Formula	Space group	System	Theory	Remark	Result
cubic RbLiHfF6	F-43m	-	DFT-PBE	-	density 4.33 g/cm³; energy above competing phases 29 meV/atom; cohesive energy 5.15 eV/atom
RbMnH3	P63/mmc	-	r2SCAN+rVV10	-	largest atomic moment 3.64 μB; magnetisation 0.00 T; lead of parallel spins over the best other order -159 meV per magnetic atom
Rb3CuCl5	P-1	-	r2SCAN+rVV10	the magnetic order is undecided	largest atomic moment 0.57 μB; magnetisation 0.05 T; lead of parallel spins over the best other order 0.0 meV per magnetic atom
orthorhombic Li2CuNbO4	Cmcm	no spin	DFT-r2SCAN	-	density 3.93 g/cm³; cohesive energy 5.29 eV/atom
monoclinic Sr4Ta2O9	C2/c	-	DFT-r2SCAN	-	net moment 0.0 μB/atom
B2 NiAl	Pm-3m	compare: mixture	LDA against the same mixture	-	energy in LDA above the mixture of its competing phases -53 meV per atom
rhombohedral Cs2Ni3S2	R-3m	-	DFT-r2SCAN	-	net moment 0.3 μB/atom
trigonal BaEuZn2Si2	P-3m1	-	DFT-r2SCAN	-	bulk modulus 54 GPa